Calculated properties

ωB97X-D3(BJ) predicts that gaseous Mo(CO)(NH3)⁻ (quartet, anion of: ammine(carbonyl)molybdenum) has a Hirshfeld partial charge on molybdenum of -0.41 e, a CO ligand charge (Hirshfeld) of -0.47 e, a stockholder (Hirshfeld) charge on the ammine group of -0.11 e, a Hirshfeld spin population on the Mo atom of 3.24, a Hirshfeld Nα − Nβ for the carbonyl ligand of -0.01 and a spin population on the ammine ligand from Hirshfeld analysis of -0.23. ωB97X-D3(BJ) predicts that gaseous Mo(CO)3(CNMe)⁻ (doublet, anion of: tricarbonyl(methyl isocyanide)molybdenum) has a Hirshfeld partial charge on molybdenum of 0.19 e, a least positive Hirshfeld partial charge among the CO ligands of -0.30 e, a most positive Hirshfeld charge on a single CO ligand of -0.29 e, a Hirshfeld charge on the methyl isocyanide ligand of -0.30 e, a Hirshfeld spin population on the Mo atom of 0.36 and a minimum stockholder (Hirshfeld) spin population summed over C and O of one carbonyl ligand of -0.02. ωB97X-D3(BJ) gives gaseous MoO2(NMe2)2⁻ (doublet, anion of: bis(dimethylamido)dioxomolybdenum) a Hirshfeld partial charge on molybdenum of 0.73 e, a charge on each oxygen atom by Hirshfeld partitioning of -0.52 e, a Hirshfeld partial charge on each N(CH3)2 ligand of -0.34 e, a Hirshfeld spin population on the Mo atom of 0.76, a Hirshfeld spin population on each O atom of 0.04 and a Hirshfeld spin population ρs of each NMe₂ ligand of 0.08. ωB97X-D3(BJ) predicts that gaseous MoBr(CO)3⁺ (triplet, cation of: bromotricarbonylmolybdenum) has a Hirshfeld partial charge on molybdenum of 0.61 e, a Hirshfeld partial charge on bromine of -0.01 e, a least positive Hirshfeld partial charge among the CO ligands of 0.10 e, a most positive Hirshfeld charge on a single CO ligand of 0.19 e, a Hirshfeld spin population on the Mo atom of 1.35 and a Hirshfeld spin population on the Br atom of 0.24.